Relaxed structures from a DFT study of SiH3 adsorbed on Ir(211) precovered with 1.6 acac per nm²

They can include metastable forms and reference structures, such as a clean host or a free molecule. Learned potentials proposed many of the starting structures, and made any amorphous part.

A slab (C15H24Ir120O6Si), relaxed in rev-vdW-DF2 with the first 60 atoms held:
166
Lattice="13.643 0 0 -2.7286 13.3674 0 0 0 27.5" pbc="T T F"
Ir 6.822 0 6
Ir -0.273 1.337 6
Ir 6.276 2.674 6
Ir -0.819 4.01 6
Ir 5.73 5.347 6
Ir -1.364 6.684 6
Ir 5.184 8.02 6
Ir -1.91 9.357 6
Ir 4.639 10.694 6
Ir -2.456 12.031 6
Ir 2.183 0.446 6.788
Ir 8.732 1.782 6.788
Ir 1.637 3.119 6.788
Ir 8.186 4.456 6.788
Ir 1.091 5.792 6.788
Ir 7.64 7.129 6.788
Ir 0.546 8.466 6.788
Ir 7.094 9.803 6.788
Ir 0 11.139 6.788
Ir 6.549 12.476 6.788
Ir 11.187 0.891 7.575
Ir 4.093 2.228 7.575
Ir 10.642 3.565 7.575
Ir 3.547 4.901 7.575
Ir 10.096 6.238 7.575
Ir 3.002 7.575 7.575
Ir 9.55 8.912 7.575
Ir 2.456 10.248 7.575
Ir 9.004 11.585 7.575
Ir 1.91 12.922 7.575
Ir 0 0 8.363
Ir 6.549 1.337 8.363
Ir -0.546 2.674 8.363
Ir 6.003 4.01 8.363
Ir -1.091 5.347 8.363
Ir 5.457 6.684 8.363
Ir -1.637 8.02 8.363
Ir 4.912 9.357 8.363
Ir -2.183 10.694 8.363
Ir 4.366 12.031 8.363
Ir 9.004 0.446 9.151
Ir 1.91 1.782 9.151
Ir 8.459 3.119 9.151
Ir 1.364 4.456 9.151
Ir 7.913 5.792 9.151
Ir 0.819 7.129 9.151
Ir 7.367 8.466 9.151
Ir 0.273 9.803 9.151
Ir 6.822 11.139 9.151
Ir -0.273 12.476 9.151
Ir 4.366 0.891 9.938
Ir 10.914 2.228 9.938
Ir 3.82 3.565 9.938
Ir 10.369 4.901 9.938
Ir 3.274 6.238 9.938
Ir 9.823 7.575 9.938
Ir 2.729 8.912 9.938
Ir 9.277 10.248 9.938
Ir 2.183 11.585 9.938
Ir 8.732 12.922 9.938
Ir 6.795 -0.001 10.713
Ir 13.336 1.331 10.72
Ir 6.248 2.67 10.721
Ir 12.799 4.007 10.718
Ir 5.7 5.338 10.726
Ir 12.253 6.673 10.717
Ir 5.158 8.011 10.714
Ir 11.706 9.356 10.713
Ir 4.612 10.69 10.714
Ir 11.161 12.028 10.716
Ir 6.528 12.472 11.449
Ir 2.153 0.442 11.461
Ir 8.707 1.773 11.451
Ir 1.606 3.11 11.471
Ir 8.159 4.462 11.473
Ir 1.073 5.788 11.463
Ir 7.609 7.102 11.487
Ir 0.508 8.457 11.457
Ir 7.064 9.801 11.452
Ir -0.02 11.139 11.452
Ir 11.196 0.88 12.336
Ir 4.102 2.21 12.329
Ir 10.647 3.56 12.273
Ir 3.56 4.887 12.289
Ir 10.102 6.251 12.319
Ir 3.014 7.611 12.293
Ir 9.55 8.905 12.262
Ir 2.458 10.248 12.263
Ir 9.011 11.592 12.296
Ir 1.917 12.937 12.304
Ir 13.641 0 13.135
Ir 6.565 1.339 13.138
Ir 13.096 2.667 13.136
Ir 6.02 4.011 13.114
Ir -1.066 5.347 13.12
Ir 5.445 6.685 13.119
Ir -1.63 8.011 13.114
Ir 4.92 9.36 13.127
Ir -2.167 10.692 13.116
Ir 4.365 12.041 13.11
Ir 8.436 3.082 13.747
Ir 8.986 0.439 13.78
Ir 1.874 1.765 13.786
Ir 1.33 4.44 13.781
Ir 0.82 7.145 13.787
Ir 7.322 8.465 13.76
Ir 0.236 9.781 13.761
Ir 6.764 11.146 13.762
Ir -0.332 12.479 13.766
Ir 7.905 5.823 13.862
Ir 10.329 4.891 14.544
Ir 3.159 6.202 14.533
Ir 9.196 10.237 14.541
Ir 2.098 11.556 14.531
Ir 4.302 0.861 14.558
Ir 10.823 2.229 14.57
Ir 3.757 3.533 14.606
Ir 9.77 7.625 14.557
Ir 2.652 8.901 14.578
Ir 8.667 12.892 14.559
O 7.409 5.202 15.975
H 3.838 3.181 16.224
H -1.509 10.058 16.31
H 5.061 11.476 16.295
O 10.165 8.278 16.432
O 3.144 9.635 16.397
C 10.04 9.637 16.422
C 2.979 10.986 16.39
O 10.817 2.715 16.532
Si 3.662 5.062 16.51
O 4.237 0.518 16.638
C 10.88 4.068 16.586
H -0.617 4.199 16.56
C 8.27 4.503 16.575
C 9.695 4.905 16.565
C 8.669 10.182 16.586
C 1.585 11.477 16.584
O 8.598 12.592 16.631
H 11.145 11.458 16.817
H 4.027 12.838 16.81
H 7.94 9.414 16.88
C 11.263 10.368 16.908
H 0.902 10.676 16.897
C 4.176 11.752 16.889
H 9.83 5.924 16.953
H 6.79 3.048 17.119
C 12.177 4.616 17.122
H 12.211 5.712 17.058
H 8.515 2.493 17.234
C 8.423 11.485 17.212
C 1.283 12.768 17.19
H 4.928 5.286 17.278
C 7.816 3.33 17.386
H 2.575 4.844 17.523
H 4.359 11.479 17.945
H 11.45 10.1 17.964
H 12.283 4.309 18.178
H -0.463 12.56 18.379
H 7.865 3.599 18.456
C 0.606 12.795 18.528
H 6.891 11.061 18.629
C 7.896 11.517 18.614
H 3.407 0.427 18.973
H 7.831 12.549 18.977
H 1.016 12.032 19.205
H 8.527 10.911 19.282

A slab (C15H24Ir120O6Si), relaxed in rev-vdW-DF2 with the first 60 atoms held:
166
Lattice="13.643 0 0 -2.7286 13.3674 0 0 0 27.5" pbc="T T F"
Ir 6.822 0 6
Ir -0.273 1.337 6
Ir 6.276 2.674 6
Ir -0.819 4.01 6
Ir 5.73 5.347 6
Ir -1.364 6.684 6
Ir 5.184 8.02 6
Ir -1.91 9.357 6
Ir 4.639 10.694 6
Ir -2.456 12.031 6
Ir 2.183 0.446 6.788
Ir 8.732 1.782 6.788
Ir 1.637 3.119 6.788
Ir 8.186 4.456 6.788
Ir 1.091 5.792 6.788
Ir 7.64 7.129 6.788
Ir 0.546 8.466 6.788
Ir 7.094 9.803 6.788
Ir 0 11.139 6.788
Ir 6.549 12.476 6.788
Ir 11.187 0.891 7.575
Ir 4.093 2.228 7.575
Ir 10.642 3.565 7.575
Ir 3.547 4.901 7.575
Ir 10.096 6.238 7.575
Ir 3.002 7.575 7.575
Ir 9.55 8.912 7.575
Ir 2.456 10.248 7.575
Ir 9.004 11.585 7.575
Ir 1.91 12.922 7.575
Ir 0 0 8.363
Ir 6.549 1.337 8.363
Ir -0.546 2.674 8.363
Ir 6.003 4.01 8.363
Ir -1.091 5.347 8.363
Ir 5.457 6.684 8.363
Ir -1.637 8.02 8.363
Ir 4.912 9.357 8.363
Ir -2.183 10.694 8.363
Ir 4.366 12.031 8.363
Ir 9.004 0.446 9.151
Ir 1.91 1.782 9.151
Ir 8.459 3.119 9.151
Ir 1.364 4.456 9.151
Ir 7.913 5.792 9.151
Ir 0.819 7.129 9.151
Ir 7.367 8.466 9.151
Ir 0.273 9.803 9.151
Ir 6.822 11.139 9.151
Ir -0.273 12.476 9.151
Ir 4.366 0.891 9.938
Ir 10.914 2.228 9.938
Ir 3.82 3.565 9.938
Ir 10.369 4.901 9.938
Ir 3.274 6.238 9.938
Ir 9.823 7.575 9.938
Ir 2.729 8.912 9.938
Ir 9.277 10.248 9.938
Ir 2.183 11.585 9.938
Ir 8.732 12.922 9.938
Ir 6.795 -0.001 10.713
Ir 13.336 1.331 10.72
Ir 6.248 2.67 10.721
Ir 12.799 4.007 10.718
Ir 5.7 5.338 10.726
Ir 12.253 6.673 10.717
Ir 5.158 8.011 10.714
Ir 11.706 9.356 10.713
Ir 4.612 10.69 10.714
Ir 11.161 12.028 10.716
Ir 6.528 12.472 11.449
Ir 2.153 0.442 11.461
Ir 8.707 1.773 11.451
Ir 1.606 3.11 11.471
Ir 8.159 4.462 11.473
Ir 1.073 5.788 11.463
Ir 7.609 7.102 11.487
Ir 0.508 8.457 11.457
Ir 7.064 9.801 11.452
Ir -0.02 11.139 11.452
Ir 11.196 0.88 12.336
Ir 4.102 2.21 12.329
Ir 10.647 3.56 12.273
Ir 3.56 4.887 12.289
Ir 10.102 6.251 12.319
Ir 3.014 7.611 12.293
Ir 9.55 8.905 12.262
Ir 2.458 10.248 12.263
Ir 9.011 11.592 12.296
Ir 1.916 12.937 12.304
Ir 13.641 0 13.135
Ir 6.565 1.339 13.138
Ir 13.096 2.667 13.136
Ir 6.02 4.011 13.113
Ir -1.066 5.347 13.12
Ir 5.445 6.685 13.119
Ir -1.63 8.011 13.114
Ir 4.921 9.36 13.127
Ir -2.167 10.692 13.116
Ir 4.366 12.041 13.11
Ir 8.436 3.082 13.747
Ir 8.986 0.439 13.78
Ir 1.874 1.765 13.786
Ir 1.33 4.44 13.781
Ir 0.82 7.145 13.787
Ir 7.322 8.465 13.76
Ir 0.236 9.782 13.761
Ir 6.764 11.145 13.762
Ir -0.332 12.479 13.766
Ir 7.905 5.823 13.862
Ir 10.329 4.891 14.544
Ir 3.159 6.202 14.533
Ir 9.196 10.238 14.541
Ir 2.099 11.556 14.531
Ir 4.303 0.861 14.558
Ir 10.823 2.229 14.57
Ir 3.757 3.533 14.606
Ir 9.77 7.625 14.557
Ir 2.652 8.9 14.578
Ir 8.667 12.892 14.559
O 7.409 5.203 15.974
H 3.837 3.181 16.224
H -1.507 10.055 16.309
H 5.066 11.468 16.29
O 10.166 8.278 16.432
O 3.145 9.633 16.396
C 10.042 9.637 16.422
C 2.983 10.984 16.389
O 10.818 2.716 16.532
Si 3.663 5.063 16.51
O 4.243 0.52 16.638
C 10.88 4.068 16.586
H -0.618 4.202 16.561
C 8.269 4.501 16.571
C 9.694 4.904 16.565
C 8.671 10.182 16.587
C 1.591 11.479 16.585
O 8.6 12.593 16.631
H 11.149 11.457 16.816
H 4.038 12.833 16.804
H 7.942 9.415 16.882
C 11.266 10.367 16.907
H 0.906 10.681 16.899
C 4.183 11.747 16.885
H 9.827 5.924 16.953
H 6.795 3.032 17.093
C 12.176 4.618 17.123
H 12.209 5.714 17.06
H 8.523 2.494 17.24
C 8.427 11.485 17.212
C 1.297 12.771 17.194
H 4.929 5.286 17.277
C 7.814 3.325 17.377
H 2.576 4.845 17.523
H 4.366 11.477 17.941
H 11.453 10.098 17.963
H 12.281 4.31 18.179
H 7.839 3.599 18.446
H -0.421 12.528 18.418
C 0.642 12.797 18.543
H 6.901 11.063 18.635
C 7.906 11.518 18.617
H 3.423 0.437 18.975
H 7.842 12.55 18.98
H 1.088 12.057 19.222
H 8.539 10.912 19.283

A slab (C15H24Ir120O6Si), relaxed in rev-vdW-DF2 with the first 60 atoms held:
166
Lattice="13.643 0 0 -2.7286 13.3674 0 0 0 27.5" pbc="T T F"
Ir 6.822 0 6
Ir -0.273 1.337 6
Ir 6.276 2.674 6
Ir -0.819 4.01 6
Ir 5.73 5.347 6
Ir -1.364 6.684 6
Ir 5.184 8.02 6
Ir -1.91 9.357 6
Ir 4.639 10.694 6
Ir -2.456 12.031 6
Ir 2.183 0.446 6.788
Ir 8.732 1.782 6.788
Ir 1.637 3.119 6.788
Ir 8.186 4.456 6.788
Ir 1.091 5.792 6.788
Ir 7.64 7.129 6.788
Ir 0.546 8.466 6.788
Ir 7.094 9.803 6.788
Ir 0 11.139 6.788
Ir 6.549 12.476 6.788
Ir 11.187 0.891 7.575
Ir 4.093 2.228 7.575
Ir 10.642 3.565 7.575
Ir 3.547 4.901 7.575
Ir 10.096 6.238 7.575
Ir 3.002 7.575 7.575
Ir 9.55 8.912 7.575
Ir 2.456 10.248 7.575
Ir 9.004 11.585 7.575
Ir 1.91 12.922 7.575
Ir 0 0 8.363
Ir 6.549 1.337 8.363
Ir -0.546 2.674 8.363
Ir 6.003 4.01 8.363
Ir -1.091 5.347 8.363
Ir 5.457 6.684 8.363
Ir -1.637 8.02 8.363
Ir 4.912 9.357 8.363
Ir -2.183 10.694 8.363
Ir 4.366 12.031 8.363
Ir 9.004 0.446 9.151
Ir 1.91 1.782 9.151
Ir 8.459 3.119 9.151
Ir 1.364 4.456 9.151
Ir 7.913 5.792 9.151
Ir 0.819 7.129 9.151
Ir 7.367 8.466 9.151
Ir 0.273 9.803 9.151
Ir 6.822 11.139 9.151
Ir -0.273 12.476 9.151
Ir 4.366 0.891 9.938
Ir 10.914 2.228 9.938
Ir 3.82 3.565 9.938
Ir 10.369 4.901 9.938
Ir 3.274 6.238 9.938
Ir 9.823 7.575 9.938
Ir 2.729 8.912 9.938
Ir 9.277 10.248 9.938
Ir 2.183 11.585 9.938
Ir 8.732 12.922 9.938
Ir 13.34 1.327 10.715
Ir 6.253 2.673 10.716
Ir 12.796 3.998 10.707
Ir 5.699 5.341 10.721
Ir 12.246 6.681 10.7
Ir 5.155 8.011 10.72
Ir 11.711 9.36 10.71
Ir 4.608 10.684 10.719
Ir 11.161 12.026 10.715
Ir 4.062 13.361 10.712
Ir 2.149 0.44 11.454
Ir 8.702 1.773 11.467
Ir 1.606 3.129 11.488
Ir 8.168 4.455 11.454
Ir 1.056 5.783 11.475
Ir 7.605 7.117 11.456
Ir 0.519 8.461 11.46
Ir 7.068 9.797 11.456
Ir -0.015 11.141 11.457
Ir 6.52 12.467 11.454
Ir 11.191 0.87 12.346
Ir 4.096 2.234 12.265
Ir 10.652 3.545 12.297
Ir 3.532 4.907 12.318
Ir 10.107 6.253 12.309
Ir 3.019 7.549 12.33
Ir 9.556 8.911 12.261
Ir 2.466 10.239 12.27
Ir 9.012 11.586 12.296
Ir 1.922 12.955 12.297
Ir 6.559 1.343 13.124
Ir -0.542 2.653 13.094
Ir 6.022 4.016 13.112
Ir 12.534 5.358 13.054
Ir 5.474 6.674 13.13
Ir -1.63 8.031 13.111
Ir 4.928 9.344 13.125
Ir -2.163 10.698 13.112
Ir 4.351 12.032 13.114
Ir -2.724 13.357 13.136
Ir 8.96 0.413 13.776
Ir 1.877 1.745 13.765
Ir 8.429 3.133 13.777
Ir 1.275 4.472 13.841
Ir 7.952 5.784 13.799
Ir 0.782 7.135 13.766
Ir 7.334 8.432 13.76
Ir 0.258 9.8 13.777
Ir 6.752 11.143 13.764
Ir -0.278 12.491 13.791
Ir 3.743 3.538 14.534
Ir 9.186 10.213 14.532
Ir 2.098 11.558 14.523
Ir 4.284 0.881 14.58
Ir 10.846 2.206 14.557
Ir 10.371 4.877 14.569
Ir 3.22 6.214 14.565
Ir 9.745 7.571 14.578
Ir 2.689 8.901 14.604
Ir 8.657 12.865 14.553
O 0.3 4.458 15.86
H -0.033 7.075 16.016
H 2.363 8.439 16.113
C -0.757 5.063 16.241
Si 3.44 10.534 16.178
H 6.704 3.374 16.322
C 11.606 4.367 16.346
H -1.529 10.137 16.336
H 4.917 10.781 16.325
O 4.743 1.583 16.406
H 0.04 2.166 16.369
C 4.606 2.939 16.409
C 11.62 2.863 16.434
O 10.189 8.292 16.413
C 10.028 9.647 16.41
O 10.422 2.288 16.569
C 3.228 3.46 16.577
O 3.13 5.868 16.635
C 8.633 10.134 16.576
O 8.538 12.539 16.611
C -0.643 6.475 16.727
H 5.699 4.765 16.818
H 11.075 11.493 16.846
H 2.509 2.683 16.867
C 5.821 3.676 16.903
H 12.033 6.971 16.874
H 7.937 9.337 16.867
C 11.222 10.407 16.921
C 12.804 2.127 17.025
H 10.922 4.826 17.083
H 12.516 1.084 17.202
C 2.958 4.755 17.204
C 8.319 11.428 17.176
H 2.884 10.511 17.575
H -0.075 6.468 17.674
H 13.077 2.595 17.989
H 5.999 3.405 17.959
H 11.402 10.132 17.976
H 6.589 11.169 18.368
C 7.644 11.464 18.511
H 1.432 4.293 18.608
C 2.428 4.767 18.605
H 7.666 12.479 18.923
H 2.346 5.793 18.982
H 8.092 10.743 19.21
H 3.069 4.166 19.268

A slab (C15H24Ir120O6Si), relaxed in rev-vdW-DF2 with the first 60 atoms held:
166
Lattice="13.643 0 0 -2.7286 13.3674 0 0 0 27.5" pbc="T T F"
Ir 6.822 0 6
Ir -0.273 1.337 6
Ir 6.276 2.674 6
Ir -0.819 4.01 6
Ir 5.73 5.347 6
Ir -1.364 6.684 6
Ir 5.184 8.02 6
Ir -1.91 9.357 6
Ir 4.639 10.694 6
Ir -2.456 12.031 6
Ir 2.183 0.446 6.788
Ir 8.732 1.782 6.788
Ir 1.637 3.119 6.788
Ir 8.186 4.456 6.788
Ir 1.091 5.792 6.788
Ir 7.64 7.129 6.788
Ir 0.546 8.466 6.788
Ir 7.094 9.803 6.788
Ir 0 11.139 6.788
Ir 6.549 12.476 6.788
Ir 11.187 0.891 7.575
Ir 4.093 2.228 7.575
Ir 10.642 3.565 7.575
Ir 3.547 4.901 7.575
Ir 10.096 6.238 7.575
Ir 3.002 7.575 7.575
Ir 9.55 8.912 7.575
Ir 2.456 10.248 7.575
Ir 9.004 11.585 7.575
Ir 1.91 12.922 7.575
Ir 0 0 8.363
Ir 6.549 1.337 8.363
Ir -0.546 2.674 8.363
Ir 6.003 4.01 8.363
Ir -1.091 5.347 8.363
Ir 5.457 6.684 8.363
Ir -1.637 8.02 8.363
Ir 4.912 9.357 8.363
Ir -2.183 10.694 8.363
Ir 4.366 12.031 8.363
Ir 9.004 0.446 9.151
Ir 1.91 1.782 9.151
Ir 8.459 3.119 9.151
Ir 1.364 4.456 9.151
Ir 7.913 5.792 9.151
Ir 0.819 7.129 9.151
Ir 7.367 8.466 9.151
Ir 0.273 9.803 9.151
Ir 6.822 11.139 9.151
Ir -0.273 12.476 9.151
Ir 4.366 0.891 9.938
Ir 10.914 2.228 9.938
Ir 3.82 3.565 9.938
Ir 10.369 4.901 9.938
Ir 3.274 6.238 9.938
Ir 9.823 7.575 9.938
Ir 2.729 8.912 9.938
Ir 9.277 10.248 9.938
Ir 2.183 11.585 9.938
Ir 8.732 12.922 9.938
Ir 13.342 1.333 10.727
Ir 6.246 2.667 10.716
Ir 12.795 3.998 10.717
Ir 5.699 5.341 10.716
Ir 12.251 6.684 10.713
Ir 5.157 8.015 10.713
Ir 11.706 9.358 10.717
Ir 4.612 10.695 10.715
Ir 11.156 12.029 10.723
Ir 4.062 13.358 10.718
Ir 0.522 8.467 11.449
Ir 2.158 0.44 11.46
Ir 8.703 1.776 11.468
Ir 1.614 3.12 11.46
Ir 8.157 4.446 11.453
Ir 1.056 5.785 11.454
Ir 7.609 7.127 11.457
Ir 7.07 9.8 11.455
Ir -0.029 11.137 11.458
Ir 6.525 12.469 11.466
Ir 11.204 0.878 12.29
Ir 4.102 2.224 12.287
Ir 10.655 3.598 12.288
Ir 3.555 4.901 12.332
Ir 10.1 6.235 12.265
Ir 3.004 7.565 12.265
Ir 9.553 8.925 12.304
Ir 2.46 10.251 12.295
Ir 9.016 11.568 12.329
Ir 1.925 12.908 12.335
Ir 0.018 0.009 13.135
Ir 6.563 1.333 13.111
Ir -0.531 2.682 13.141
Ir 6.013 4 13.114
Ir 12.551 5.344 13.113
Ir 5.47 6.674 13.122
Ir -1.627 8.027 13.119
Ir 4.908 9.355 13.107
Ir -2.178 10.71 13.133
Ir 4.378 12.026 13.141
Ir 8.972 0.428 13.78
Ir 1.884 1.785 13.771
Ir 8.464 3.132 13.785
Ir 1.34 4.482 13.785
Ir 7.874 5.769 13.76
Ir 0.774 7.117 13.757
Ir 7.31 8.47 13.767
Ir 0.211 9.807 13.764
Ir 6.782 11.118 13.778
Ir -0.276 12.48 13.788
Ir 10.806 2.191 14.531
Ir 9.742 7.546 14.531
Ir 2.644 8.89 14.534
Ir 4.28 0.886 14.564
Ir 3.771 3.561 14.588
Ir 10.282 4.888 14.575
Ir 3.182 6.254 14.566
Ir 9.206 10.216 14.561
Ir 2.122 11.547 14.559
Ir 8.658 12.885 14.603
H 6.848 2.808 16.166
H 8.717 12.539 16.224
H -0.941 7.361 16.293
H 5.623 8.775 16.289
H 1.63 1.273 16.405
O 10.74 5.587 16.403
C 10.609 6.941 16.401
O 3.686 6.959 16.39
C 3.535 8.314 16.395
Si 11.224 1.036 16.518
O 4.653 1.38 16.46
C 4.719 2.731 16.506
C 9.233 7.473 16.581
C 2.151 8.823 16.589
O 9.158 9.88 16.639
O 2.058 11.234 16.626
C 3.553 3.557 16.737
H 6.135 4.359 16.715
C 6.091 3.266 16.821
H 11.712 8.761 16.809
H 4.611 10.152 16.807
H 8.518 6.696 16.883
C 11.832 7.671 16.891
H 1.458 8.033 16.909
C 4.744 9.064 16.885
H 3.79 4.575 17.068
C 8.983 8.769 17.214
C 1.875 10.123 17.203
H 12.465 1.253 17.324
C 2.223 3.142 17.292
C 1.85 1.686 17.409
H 10.105 0.807 17.489
O 1.468 4.021 17.696
H 2.68 1.087 17.809
H 6.333 2.991 17.863
H 12.02 7.388 17.942
H 4.927 8.792 17.941
H 0.951 1.6 18.029
H 0.232 9.84 18.516
H 7.457 8.329 18.63
C 8.459 8.789 18.617
C 1.288 10.156 18.58
H 8.388 9.817 18.99
H 1.326 11.172 18.989
H 1.795 9.444 19.248
H 9.094 8.181 19.279

A slab (C15H21Ir120O6), relaxed in rev-vdW-DF2 with the first 60 atoms held:
162
Lattice="13.643 0 0 -2.7286 13.3674 0 0 0 27.5" pbc="T T F"
Ir 6.822 0 6
Ir -0.273 1.337 6
Ir 6.276 2.674 6
Ir -0.819 4.01 6
Ir 5.73 5.347 6
Ir -1.364 6.684 6
Ir 5.184 8.02 6
Ir -1.91 9.357 6
Ir 4.639 10.694 6
Ir -2.456 12.031 6
Ir 2.183 0.446 6.788
Ir 8.732 1.782 6.788
Ir 1.637 3.119 6.788
Ir 8.186 4.456 6.788
Ir 1.091 5.792 6.788
Ir 7.64 7.129 6.788
Ir 0.546 8.466 6.788
Ir 7.094 9.803 6.788
Ir 0 11.139 6.788
Ir 6.549 12.476 6.788
Ir 11.187 0.891 7.575
Ir 4.093 2.228 7.575
Ir 10.642 3.565 7.575
Ir 3.547 4.901 7.575
Ir 10.096 6.238 7.575
Ir 3.002 7.575 7.575
Ir 9.55 8.912 7.575
Ir 2.456 10.248 7.575
Ir 9.004 11.585 7.575
Ir 1.91 12.922 7.575
Ir 0 0 8.363
Ir 6.549 1.337 8.363
Ir -0.546 2.674 8.363
Ir 6.003 4.01 8.363
Ir -1.091 5.347 8.363
Ir 5.457 6.684 8.363
Ir -1.637 8.02 8.363
Ir 4.912 9.357 8.363
Ir -2.183 10.694 8.363
Ir 4.366 12.031 8.363
Ir 9.004 0.446 9.151
Ir 1.91 1.782 9.151
Ir 8.459 3.119 9.151
Ir 1.364 4.456 9.151
Ir 7.913 5.792 9.151
Ir 0.819 7.129 9.151
Ir 7.367 8.466 9.151
Ir 0.273 9.803 9.151
Ir 6.822 11.139 9.151
Ir -0.273 12.476 9.151
Ir 4.366 0.891 9.938
Ir 10.914 2.228 9.938
Ir 3.82 3.565 9.938
Ir 10.369 4.901 9.938
Ir 3.274 6.238 9.938
Ir 9.823 7.575 9.938
Ir 2.729 8.912 9.938
Ir 9.277 10.248 9.938
Ir 2.183 11.585 9.938
Ir 8.732 12.922 9.938
Ir 6.797 -0.001 10.713
Ir 13.335 1.33 10.721
Ir 6.248 2.672 10.72
Ir 12.797 4.008 10.719
Ir 5.702 5.34 10.72
Ir 12.25 6.674 10.719
Ir 5.158 8.012 10.714
Ir 11.706 9.355 10.715
Ir 4.615 10.69 10.713
Ir 11.16 12.029 10.718
Ir 8.707 1.774 11.45
Ir 6.529 12.473 11.449
Ir 2.15 0.439 11.459
Ir 1.599 3.109 11.464
Ir 8.158 4.462 11.471
Ir 1.065 5.791 11.457
Ir 7.608 7.103 11.487
Ir 0.506 8.46 11.456
Ir 7.065 9.802 11.452
Ir -0.024 11.139 11.452
Ir 11.197 0.883 12.339
Ir 4.108 2.192 12.304
Ir 10.646 3.561 12.276
Ir 3.552 4.898 12.262
Ir 10.098 6.252 12.32
Ir 3.006 7.609 12.297
Ir 9.55 8.906 12.263
Ir 2.455 10.253 12.258
Ir 9.01 11.592 12.297
Ir 1.918 12.923 12.297
Ir -0.002 0.005 13.136
Ir 6.56 1.333 13.14
Ir 13.096 2.671 13.131
Ir 6.006 4.006 13.124
Ir -1.07 5.349 13.12
Ir 5.442 6.683 13.127
Ir -1.629 8.011 13.118
Ir 4.916 9.36 13.13
Ir -2.165 10.696 13.12
Ir 4.365 12.039 13.111
Ir 8.426 3.083 13.744
Ir 8.984 0.439 13.779
Ir 1.895 1.783 13.787
Ir 1.341 4.452 13.781
Ir 0.828 7.141 13.789
Ir 7.317 8.464 13.76
Ir 0.239 9.783 13.763
Ir 6.762 11.145 13.762
Ir -0.33 12.489 13.768
Ir 7.894 5.82 13.858
Ir 3.717 3.574 14.504
Ir 10.318 4.891 14.545
Ir 3.184 6.188 14.506
Ir 9.194 10.238 14.542
Ir 2.098 11.563 14.534
Ir 4.302 0.887 14.559
Ir 10.816 2.23 14.572
Ir 9.764 7.623 14.557
Ir 2.656 8.898 14.585
Ir 8.665 12.893 14.56
O 7.384 5.202 15.979
H -1.51 10.053 16.312
H 5.072 11.461 16.286
O 10.16 8.277 16.432
O 3.134 9.646 16.398
C 10.038 9.636 16.423
C 2.983 11 16.387
O 10.784 2.712 16.536
O 4.258 0.554 16.634
C 10.853 4.063 16.59
H -0.643 4.185 16.577
C 8.244 4.515 16.59
C 9.673 4.906 16.561
C 8.667 10.182 16.587
C 1.596 11.51 16.588
O 8.595 12.592 16.631
H 11.146 11.455 16.819
H 4.058 12.84 16.793
H 7.938 9.415 16.881
C 11.262 10.365 16.91
H 0.905 10.72 16.911
C 4.191 11.752 16.879
H 9.814 5.925 16.952
C 12.15 4.606 17.133
H 12.188 5.702 17.069
H 8.442 2.494 17.208
H 6.741 3.124 17.227
C 8.422 11.485 17.213
C 1.319 12.807 17.197
C 7.794 3.358 17.424
H 4.372 11.486 17.937
H 11.448 10.094 17.966
H 12.246 4.299 18.19
H 7.939 3.603 18.491
H -0.371 12.562 18.458
H 6.896 11.055 18.635
C 7.898 11.517 18.616
C 0.693 12.84 18.559
H 3.477 0.482 18.982
H 7.828 12.549 18.977
H 1.157 12.106 19.233
H 8.535 10.916 19.284
